post-reactive complex in the gas-phase reaction of RuF5 with HI to give RuF4I and HF, quartet / ωB97X-D3(BJ) / Ru-F bond length (bond that breaks during the reaction): 3.95 angstrom / Ru-F Mayer bond order (bond broken by the reaction): 0.00 / H-I bond length (bond that breaks during the reaction): 3.37 angstrom / H-I Mayer bond order (bond broken by the reaction): 0.00 / Ru–I separation for the bond created by the reaction: 2.47 angstrom / Ru-I MBO (bond formed on reaction): 1.38
slab model of the monoclinic HfO2 (001) surface (P21/c, free-standing, 6 cation layers), 2×1 cell, bare, doped with 1 Zr for Hf per 53 Å² cell, dopants in the outermost cation layer / one-shot HSE06 on r2SCAN+rVV10 orbitals and geometries (remark: not checked against measurements) / solution energy (taking up monoclinic ZrO2 and giving off monoclinic HfO2): -0.135 eV per Zr
pristine tungsten (110) substrate, C atom (bonded to 3 F and C) of intact adsorbed CF3COOH, coverage 0.88 per nm² / r2SCAN+rVV10 / distance from C to its nearest bonded F neighbour: 1.34 angstrom / max. C-F bond distance: 1.36 angstrom / r(C-C): 1.52 angstrom / vertical distance above the highest heavy atom of the adsorbate-free surface: 3.3 angstrom
zinc-blende GaAs (space group F-43m, cubic), Cr_i center, charge +1, 5 unpaired electrons, no free-carrier scattering, 1e20 defects/cm³ / PBEsol (partly with r2SCAN force constants) + T-matrix and Boltzmann transport (remark: the same calculation in r2SCAN missed its lab check on dopants that give free carriers; the defect's scattering is probably a little low; leaves out scattering by the defect's spin or reorientation) / lattice thermal conductivity at 300 K with a boundary scattering length of 20 nm: 4.74 W/m·K / lattice thermal conductivity at 300 K with a boundary scattering length of 100 nm: 8.79 W/m·K / lattice thermal conductivity at 300 K with a boundary scattering length of 1000 nm: 14.8 W/m·K
Pt at the coincidence interface of Mo(110) with bcc Ta(110), one solute atom per 0.63 nm², matched at 9:8 surface cells, rotated by 19.5°, Ta strained by 1.1% and 1.1% / RPBE (remark: the same calculation in r2SCAN missed its lab check; an idealized interface, with no sites tried inside the Ta; an atom of the conductor has entered the other material) / Rice-Wang change in work of separation per solute atom, solute on the Mo fracture surface (negative if embrittling): -0.75 eV
ordered Mg0.5Zn0.5Se (space group P-4m2, tetragonal), Li_Mg center, an ordered alloy / r2SCAN+rVV10 / net atomic charge of Li from Bader analysis, defect charge state +1: 0.87 e / net atomic charge of Li from Bader analysis, defect charge state -1: 0.87 e
Ga at the Σ5 (001) twist GB in bcc Mo, one solute atom per 0.99 nm² / RPBE (remark: only its sign in r2SCAN was checked against measurements) / change in ideal work of separation per segregant atom, Rice-Wang thermodynamic model, segregant remaining at its as-fractured site (negative if embrittling): -1.00 eV
GaN (space group F-43m, cubic), in tension along [100], other stresses relaxed / PBEsol / Cauchy stress at 1% tensile strain: 1.71 GPa / Cauchy stress at 2.5% tensile strain: 4.44 GPa / Cauchy stress at 5% tensile strain: 9.42 GPa / Cauchy stress at 7.5% tensile strain: 14.8 GPa / Cauchy stress at 10% tensile strain: 20.6 GPa / Cauchy stress at 12.5% tensile strain: 26.5 GPa
α-AlF3(01-12) at its sixfold site, reaction Al* + pyridine(g) → Al(py)* (py = pyridine) at a top Al atom (originally bonded to 6 F), 1.92 nm² cell / ωB97M-V//r2SCAN+rVV10 (remark: not checked against measurements; a state may be metastable) / energy change on ligand uptake: -1.91 eV
wurtzite AlN, Ca_Al–V_N complex, net spin 0 μB at charge 0 and 1 μB at charge -1 / HSE06 (remark: such barriers missed their lab check, and real ones can be far lower) / Marcus-theory energy barrier to electron capture, initial charge 0: 0.01 eV
RuCl2(CO)3* on Zn-precovered Ru(0001), 15.7 Zn nm⁻², 1.59 nm² cell / r2SCAN+rVV10//rev-vdW-DF2 (remark: the same calculation in rev-vdW-DF2 missed its lab check on clean surfaces; it may split as it lands) / adsorption energy E_ads (negative = bound): -2.68 eV
3C-SiC (space group F-43m), Re on C's site, charge +1, 2 unpaired electrons, Re relaxed off the site, no free-carrier scattering, 1e20 defects/cm³ / r2SCAN + T-matrix and Boltzmann transport (remark: this method missed its lab check on dopants that give free carriers; leaves out scattering by the defect's spin or reorientation) / LTC at 300 K with the defect modelled solely by its mass difference ΔM: 168 W/m·K
MoOCl4 + H2S → Mo(OH)(SH)Cl4 (addition, gas phase) / r2SCAN-D4//ωB97X-D3(BJ) (remark: not checked against measurements) / heat of reaction ΔH at 298 K: 64.5 kJ/mol
reactant-side complex (gas-phase ligand exchange, Sn(CH3)Cl3 + Al(CH3)3 → Sn(CH3)2Cl2 + Al(CH3)2Cl), singlet / r2SCAN-D4//ωB97X-D3(BJ) (remark: not checked against measurements) / relative enthalpy at 298 K (vs. separated reactants): -32.0 kJ/mol
CH* -> C* + H* on Al-terminated Ni2Al3(10-11) / RPBE//rev-vdW-DF2 / forward barrier Ea,fwd, referenced to the adsorbed reactant: 2.03 eV
amorphous InGaZnO4 with 6.9 OH groups/nm², surface Zn atom (bonded to 3 O, and to C of the adsorbate; 0.7 Å below the adsorbate-free surface's top heavy atom) beside intact adsorbed Pt(MeCp)Me3, coverage 0.86 per nm² / HSE06 ΔSCF on r2SCAN+rVV10 geometries (remark: its lab check passed, but had no case like this; one small patch, and a learned potential made the glass; the surface is metastable, as it has a lower form; partly dissociated, with a bond stretched by over 18%; its calibration, in a metal, may not carry over; a bond of the surface opens) / BE(Zn 2p3/2) relative to E_vac of the surface prior to adsorption (single-line experimental calibration): 1026.52 eV
shorted metal-ferroelectric-metal structure of Pca2_1 Hf0.5Zr0.5O2(001) with O-terminated RuO2(100) as top and bottom electrodes, 8 cation planes thick, ordered alloy, rutile RuO2 strained to fit the film, abrupt single-domain model, polarization counted from cubic fluorite, with 1/2 H added for each outermost cation at its top interface / RPBE on r2SCAN+rVV10 geometries (remark: not checked against measurements; an electrode reconstructed; an energy is sensitive to spin) / [E(P↑) − E(P↓)]/A: 0.27 J/m²
cubic Y2O3 (space group Ia-3), Co on Y's site, in its lowest form at each charge / HSE06 (remark: the supercell may bias an open shell's anisotropy; not checked against measurements) / dE_f/dε_∥ ((001) biaxial strain, tension positive, charge state -1, EF = E_VBM): 52 meV/% / dE_f/dε for uniaxial stress ∥ [110] (ε > 0 in tension, q = -1, EF = E_VBM, min. over orientations): 5 meV/% / maximum strain derivative of the defect formation energy over orientations, uniaxial tension along [110], charge state -1, Fermi level at the VBM: 36 meV/%
hydroxylated monoclinic ZrO2(-111), with 2.3 terminal OH, 2.3 bridging OH and 2.3 H2O per nm², etch step *Zr + *OH + HF(g) + H2O(g) → *Zr-F + H2O(g) + H2O(g) (HF turning OH into H2O, with H2O as the proton's relay), 1.33 nm² cell / rev-vdW-DF2//r2SCAN+rVV10 (remark: not checked against measurements; a better way to the gas may need less) / E_des (both gaseous products together): 1.69 eV
a-InGaZnO (In:Ga:Zn = 5:1:6), In atom (bonded to 5 O; to 6 O without the defect; 2.90 Å from the defect) at interstitial H (charge -1; as a hydroxyl; nearest metals Zn at 2.3 Å, Zn at 2.6 Å, In at 2.7 Å, In at 2.9 Å and In at 2.9 Å) / LAK on r2SCAN geometries (remark: such values missed their lab check, which had only other elements; a learned potential made the glass; it may ionize in a larger cell; metals trap two of the electrons, and in HSE06 such forms are almost never as stable as charge +1; includes a lasting rearrangement of the glass) / ¹¹⁵In quadrupole coupling C_Q (eQV_zz/h): -161 MHz
H2* dissociation to 2 H* on Rh(111) pre-covered with 11.9 F atoms/nm², 1.01 nm² cell / optB88-vdW//rev-vdW-DF2 (remark: not checked against measurements) / energy of reaction with all species adsorbed separately: 0.75 eV
amorphous In-Ga-Zn oxide (In:Ga:Zn = 2:3:1), Ga atom (with a share of the trapped electrons; neighbours O at 1.87, 1.89 and 1.90 Å; nearest metal Ga at 2.60 Å; 1.55 Å from the defect) at an O vacancy with one H 2.1 Å away (charge -1; as H on metal; the missing O was bonded to 1 In and 2 Ga; the metals nearest to the vacant site are Ga at 1.6 Å, Ga at 1.6 Å, In at 2.3 Å, Ga at 3.5 Å and Ga at 3.8 Å) / r2SCAN (remark: a learned potential made the glass; metals trap two of the electrons, and in HSE06 such forms are almost never as stable as charge +1) / increase in s-electron count within the atomic sphere relative to the same atom without the defect: 0.07
SiO2 on the basal planes of 4H-SiC, Si vacancy (charge +1; spin moment 1 μB; 5.8 Å into the 4H-SiC from the interface at the Si face (0001) of 4H-SiC; nearest its centre are C at 0.5 Å, C at 1.6 Å and C at 1.7 Å) in a stack / PBEsol on HSE06 geometries (remark: atoms' shifts narrowly missed their lab check; one small model of the interface; atoms move off their sites) / initial-state contribution to the defect-induced C 1s binding-energy shift of an atom 0.5 Å from the defect's center: 2.37 eV / initial-state contribution to the defect-induced C 1s binding-energy shift of an atom 1.6 Å from the defect's center: 1.22 eV / average initial-state C 1s BE shift due to the defect for 2 atoms 1.7 Å from its center: 1.08 eV / initial-state contribution to the defect-induced Si 2p binding-energy shift of an atom 2.8 Å from the defect's center: 0.62 eV / initial-state contribution to the defect-induced Si 2p binding-energy shift of an atom 2.9 Å from the defect's center: 0.35 eV / initial-state Si 2p core-level shift (CLS) in binding energy due to the defect for a single atom at 3.0 Å from its centre (lower in value of 2 inequivalent sites there): 0.35 eV
Ge (space group P63/mmc, hexagonal), hexagonal-diamond structure, in tension along [0001], other stresses relaxed / PBEsol (remark: not checked against measurements) / critical engineering strain εc at peak tensile stress: 17.5 %
fluorinated rutile SnO2(110), with 9.3 F per nm², reaction Sn(NH2)2* + 2 F* → Sn vacancy + SnF2(NH2)2(g) at a top Sn atom (originally bonded to 5 O and 1 F), 1.29 nm² cell / RPBE//r2SCAN+rVV10 (remark: not checked against measurements; a state may be metastable; sensitive to the slab's thickness) / energy to desorb the etch product: 0.49 eV
C-doped antipolar Pbca ZrO2 (3.12% of anion sites) with charge-compensating vacancies on 3.12% of the O sites, stress-free, Zr32C2O60 cell / PBEsol (remark: not checked against measurements) / energy relative to the polar o-phase (Pca2_1): -4.5 meV per formula unit
Q³ α-cristobalite SiO2(101) surface (4.9 SiOH nm⁻²), band of the umbrella of CH3 bonded to C (mixed with the wag of CH2 bonded to C and N; 3 modes per cell) at the reacting site after the step O-SiMe3* + SiH2(NEt2)2 → O-SiH2(NEt2)* + SiMe3(NEt2) (earlier: SiMe3(NMe2) binds at O-H and loses NMe2 as HNMe2), 1.6 nm² cell / PBEsol (remark: not checked against measurements; the product may have lower forms) / absolute IR intensity A per cell (E-field perpendicular to the surface): 23 km/mol
indium gallium oxide (amorphous, 1 In per 5 Ga), O atom (bonded to 3 Ga; 2.95 Å from the defect) at an O vacancy holding two H (charge 0; as two H on metals; the missing O was bonded to 3 Ga; nearest metals Ga at 1.9 Å, Ga at 2.0 Å, Ga at 2.1 Å, Ga at 3.7 Å and Ga at 3.9 Å) / r2SCAN (remark: such values missed their lab check; a learned potential made the glass) / ¹⁷O quadrupole coupling C_Q (eQV_zz/h): 6.84 MHz / EFG asymmetry parameter η: 0.15
gallium zinc oxide (amorphous, 2 Ga per 1 Zn), O atom (bonded to 3 Ga; 2.84 Å from the defect) at an O vacancy holding one H (charge -1; as H on metal; the missing O was bonded to 2 Ga and 1 Zn; nearest metals Zn at 1.8 Å, Ga at 1.8 Å, Ga at 2.4 Å, Ga at 3.0 Å and Ga at 3.2 Å) / HSE06 on r2SCAN geometries (remark: such values missed their lab check; a learned potential made the glass; it may ionize in a larger cell; metals trap two of the electrons) / ¹⁷O quadrupole coupling C_Q (eQV_zz/h): 5.93 MHz
C interstitial near the Al2O3/4H-SiC(0001) interface, 0.5 Å into the amorphous Al2O3 from interface 2, the C face, (000-1), of 4H-SiC against Al2O3, bonded to 1 C + 3 Si at charge +2, bonded to 2 Al + 1 C + 1 Si at charge -4 / HISS (remark: one site in one model; the glass itself may hold the carrier; includes a wider rearrangement of the stack; involves a charge that breaks a bond of the interface's own; the defect moves or rebonds away from this site; not converged with the cell's size; the same calculation in HSE06 missed its lab check) / thermodynamic transition level ε(-3/-4) relative to the 4H-SiC valence band maximum: 3.43 eV
cubic BAs (space group F-43m, cubic), H_i center, charge +1, Cs symmetry, atom: the defect's H, with 1 B and 1 As as neighbours / r2SCAN / largest eigenvalue of the on-site force-constant matrix (all other atoms held fixed): 19.5 eV/Å² / on-site force constant along the intermediate principal axis (all other atoms fixed): 2.10 eV/Å² / decrease in harmonic zero-point energy on replacing hydrogen with deuterium: 57 meV
monoclinic (P21/c) Hf0.75Zr0.25O2 with Ba on 6.25% of the cation sites and compensating vacancies on 3.12% of the O sites, stress-free, one quasi-random Hf23Zr7Ba2O62 cell / r2SCAN+rVV10 / effective coordination of O atoms: 3.3 / mean O bond length: 2.128 angstrom